First-principles data

Cs2PtS2 (No. 71) by PBEsol+SOC => calculated electronic band gap 1.12 eV
C6N4 (No. 14), under 0.5 GPa by HSE06+D3(BJ) => calculated minimum direct band gap 3.179 eV
InGa2PBi2 (No. 156) by DFT-PBEsol => enthalpy of formation 0.05 eV per atom
TaNbAsP3 (No. 1) by DFT-r2SCAN => maximum phonon frequency at Γ (simulation cell) 392.2 cm-1, alloy formation enthalpy from the Cm parent compounds TaNbAs4 and TaNbP4 8.152 meV/atom
In5P3As2 (No. 44) by PET-OMAD-S (machine-learned potential) => enthalpy of formation -0.20 eV per atom
Hf3Si2 (P4/mbm), -1% biaxial strain in the (001) plane by DFT-r2SCAN (remark: without LO-TO splitting) => highest optical phonon frequency at Γ 434 cm-1
hexagonal CdTe, +3% biaxial strain in (11-20), no Poisson relaxation by PBEsol+D3(BJ) => lowest zone-center optical phonon frequency (negative if imaginary) 28.23 cm-1
Cu3Co4Ge2 (No. 164) by DFT (LDA) => net spin moment 0.18 μB per atom